DFT results

Q: What does r²SCAN give for VO₂F (vanadium dioxyfluoride) (Cc)?
A: The density is 3.47 g/cm³ and the cohesive energy is 5.45 eV/atom.

Q: What does r²SCAN+rVV10 give for barium chromium telluride (BaCrTe₂) (Cmcm)?
A: The energy above competing phases is 112 meV/atom.

Task: estimate the r²SCAN result for C15 Al₂Sr.
Answer: phonon-limited resistivity at 300 K 17.6 μΩ cm

Task: estimate the a learned potential, at 300 K with vibrations, on a structure that the potential relaxed and DFT didn't result for the Ni-Hg-In compound Ni₂HgIn (Fm3̄m).
Answer: volume at 300 K with vibrations by a learned potential 15.09 Å³ per atom

Q: What does HSE06 give for Mo₃MgSeS₃ (P1̄)?
A: The calculated least direct gap is 2.19 eV.

Task: estimate the r²SCAN+rVV10 result for ordered K₀.₅Na₀.₅GaSe₂ (I422).
Answer: lowest optical vibration 56 cm⁻¹, highest vibration at Γ, with the longitudinal shift 281 cm⁻¹ and frequency of Na in step with its own copies 96 cm⁻¹

Q: What does PBEsol give for KOCN (potassium cyanate) (Amm2) (remark: without LO-TO splitting)?
A: The top optical phonon is 2201 cm-1.

Q: What does r²SCAN+U give for ordered KMg₀.₅Zn₀.₅F₃ (Fm3̄m)?
A: The bulk modulus is 81 GPa.